Calculated properties

Formula & Case & Theory & Remark & Integrated s spin density within the atom's PAW sphere [electrons] & p-orbital spin population in the atom's PAW sphere [electrons] \\
\hline
amorphous InGaZnO4 of low density (5.53 g/cm³) & O atom (neighbours Ga at 1.85 Å (which has 4 O), In at 2.08 Å (5 O), In at 2.19 Å (4 O); 3.0 Å from the defect) at an O vacancy holding one H (charge 0; as H on metal; the missing O was bonded to 2 In and 1 Ga; nearest metals In at 1.9 Å, Ga at 2.0 Å, In at 2.2 Å, Zn at 3.9 Å and Zn at 3.9 Å) & HSE06 on r2SCAN geometries & a learned potential made the glass; this form is never the stable one in HSE06 & 0.008 & 0.048 \\